Calculated properties

[r²SCAN+rVV10] trigonal CsErSnI6 (P312, #149): zz component of the Cs electric-field-gradient tensor in its principal axis system = -1.18 ×10²¹ V/m², (Vxx − Vyy)/Vzz at the Cs site = 0.00, magnitude of the Cs quadrupole coupling constant = 0.098 MHz, highest Cs NQR frequency = 0.021 MHz, zz component of the Sn electric-field-gradient tensor in its principal axis system = -0.63 ×10²¹ V/m², (Vxx − Vyy)/Vzz at the Sn site = 0.00
[DFT (r2SCAN)] SrRuAs2 (P4/nmm): zz component of the Sr electric-field-gradient tensor in its principal axis system = -5.21 ×10²¹ V/m², (Vxx − Vyy)/Vzz at the Sr site = 0.00, magnitude of the Sr quadrupole coupling constant = 38.4 MHz, highest Sr NQR frequency = 6.40 MHz, zz component of the Ru electric-field-gradient tensor in its principal axis system = 4.83 ×10²¹ V/m², (Vxx − Vyy)/Vzz at the Ru site = 0.00
[r²SCAN+rVV10] 2H-NbTe2 (P63/mmc): zz component of the Nb electric-field-gradient tensor in its principal axis system = -7.58 ×10²¹ V/m², (Vxx − Vyy)/Vzz at the Nb site = 0.00, magnitude of the Nb quadrupole coupling constant = 58.7 MHz, highest Nb NQR frequency = 9.78 MHz, zz component of the Te electric-field-gradient tensor in its principal axis system = -9.62 ×10²¹ V/m², (Vxx − Vyy)/Vzz at the Te site = 0.00
[DFT (r2SCAN)] hexagonal ScIrSn (P-62m, #189): zz component of the Sc electric-field-gradient tensor in its principal axis system = 1.90 ×10²¹ V/m², (Vxx − Vyy)/Vzz at the Sc site = 0.62, magnitude of the Sc quadrupole coupling constant = 10.1 MHz, highest Sc NQR frequency = 2.07 MHz, zz component of the Sn electric-field-gradient tensor in its principal axis system = 13.2 ×10²¹ V/m², (Vxx − Vyy)/Vzz at the Sn site = 0.25
[DFT (r2SCAN)] rhombohedral BaAu2Zn (R-3m, #166): zz component of the Ba electric-field-gradient tensor in its principal axis system = -9.80 ×10²¹ V/m², (Vxx − Vyy)/Vzz at the Ba site = 0.00, magnitude of the Ba quadrupole coupling constant = 55.9 MHz, highest Ba NQR frequency = 28.0 MHz, zz component of the Zn electric-field-gradient tensor in its principal axis system = 7.04 ×10²¹ V/m², (Vxx − Vyy)/Vzz at the Zn site = 0.00
[DFT (r2SCAN)] tetragonal Na2USiO6 (I41/acd, #142): zz component of the U electric-field-gradient tensor in its principal axis system = 77.9 ×10²¹ V/m², (Vxx − Vyy)/Vzz at the U site = 0.25, zz component of the Si electric-field-gradient tensor in its principal axis system = 0.84 ×10²¹ V/m², (Vxx − Vyy)/Vzz at the Si site = 0.62
[DFT (r2SCAN)] kappa-Hf9Mo4B: zz component of the B electric-field-gradient tensor in its principal axis system = -0.82 ×10²¹ V/m², (Vxx − Vyy)/Vzz at the B site = 0.00, magnitude of the B quadrupole coupling constant = 0.807 MHz, highest B NQR frequency = 0.403 MHz
[r²SCAN+rVV10] orthorhombic Rb2Zn3Se4 (Ibam, #72): zz component of the Rb electric-field-gradient tensor in its principal axis system = 1.24 ×10²¹ V/m², (Vxx − Vyy)/Vzz at the Rb site = 0.47, magnitude of the Rb quadrupole coupling constant = 3.99 MHz, highest Rb NQR frequency = 2.07 MHz, zz component of the Se electric-field-gradient tensor in its principal axis system = -8.19 ×10²¹ V/m², (Vxx − Vyy)/Vzz at the Se site = 0.81
[DFT (r2SCAN)] orthorhombic NiIr6Ga5 (Immm, #71): zz component of the Ni electric-field-gradient tensor in its principal axis system = -4.82 ×10²¹ V/m², (Vxx − Vyy)/Vzz at the Ni site = 0.93, magnitude of the Ni quadrupole coupling constant = 18.9 MHz, highest Ni NQR frequency = 10.7 MHz
[DFT (r2SCAN)] orthorhombic Pd8Zn2Se (Immm, #71): zz component of the Zn electric-field-gradient tensor in its principal axis system = -0.86 ×10²¹ V/m², (Vxx − Vyy)/Vzz at the Zn site = 0.44, magnitude of the Zn quadrupole coupling constant = 2.55 MHz, highest Zn NQR frequency = 0.738 MHz, zz component of the Se electric-field-gradient tensor in its principal axis system = -5.38 ×10²¹ V/m², (Vxx − Vyy)/Vzz at the Se site = 0.91
[r²SCAN+rVV10] monoclinic Ba2CaAl2As4 (C2/m, #12): zz component of the Ba electric-field-gradient tensor in its principal axis system = -2.99 ×10²¹ V/m², (Vxx − Vyy)/Vzz at the Ba site = 0.05, magnitude of the Ba quadrupole coupling constant = 17.1 MHz, highest Ba NQR frequency = 8.54 MHz, zz component of the Ca electric-field-gradient tensor in its principal axis system = 3.81 ×10²¹ V/m², (Vxx − Vyy)/Vzz at the Ca site = 0.03
[r²SCAN+rVV10] monoclinic SnSb2O3Br2 (P21/m, #11): zz component of the Sn electric-field-gradient tensor in its principal axis system = -19.6 ×10²¹ V/m², (Vxx − Vyy)/Vzz at the Sn site = 0.43, zz component of the Sb electric-field-gradient tensor in its principal axis system = -39.3 ×10²¹ V/m², (Vxx − Vyy)/Vzz at the Sb site = 0.33, magnitude of the Sb quadrupole coupling constant = 515 MHz, highest Sb NQR frequency = 151 MHz
[r²SCAN+rVV10] Ta2NiSe5 (Cmcm): zz component of the Ni electric-field-gradient tensor in its principal axis system = -2.75 ×10²¹ V/m², (Vxx − Vyy)/Vzz at the Ni site = 0.75, magnitude of the Ni quadrupole coupling constant = 10.8 MHz, highest Ni NQR frequency = 5.86 MHz, zz component of the Ta electric-field-gradient tensor in its principal axis system = -8.19 ×10²¹ V/m², (Vxx − Vyy)/Vzz at the Ta site = 0.52
[DFT (r2SCAN)] Sc4RhZn2In (R-3m): zz component of the In electric-field-gradient tensor in its principal axis system = -4.58 ×10²¹ V/m², (Vxx − Vyy)/Vzz at the In site = 0.00, magnitude of the In quadrupole coupling constant = 85.4 MHz, highest In NQR frequency = 14.2 MHz
[r²SCAN+U+rVV10] monoclinic CuNpBr6 (C2, #5): zz component of the Cu electric-field-gradient tensor in its principal axis system = -10.3 ×10²¹ V/m², (Vxx − Vyy)/Vzz at the Cu site = 0.29, magnitude of the Cu quadrupole coupling constant = 54.6 MHz, highest Cu NQR frequency = 27.7 MHz
[DFT (r2SCAN)] tetragonal Ca3InGa2 (P4/mmm, #123): zz component of the In electric-field-gradient tensor in its principal axis system = -1.56 ×10²¹ V/m², (Vxx − Vyy)/Vzz at the In site = 0.00, magnitude of the In quadrupole coupling constant = 29.1 MHz, highest In NQR frequency = 4.86 MHz, zz component of the Ga electric-field-gradient tensor in its principal axis system = 0.55 ×10²¹ V/m², (Vxx − Vyy)/Vzz at the Ga site = 0.00